Calculated properties

Task: estimate the HSE result for a vacancy–Si defect pair (V$_\text{O}$–Si$_\text{Zr}$) in m-zirconium dioxide (charge -1, spin 1/2, on the O site with 3 Zr at a mean 2.09 Å, about C1 symmetry, nucleus: Zr with 7 O at 2.04 to 2.29 Å, 3.41 Å from the atom with the most spin) (remark: the isotropic part is numerically unsure by about 3 MHz; the isotropic part lacks core polarization).
Answer: ⁹¹Zr hyperfine interaction tensor eigenvalue closest to zero -8.33 MHz, A(⁹¹Zr) principal value (middle in magnitude) -9.30 MHz and A(⁹¹Zr) principal value (largest in magnitude) -11.8 MHz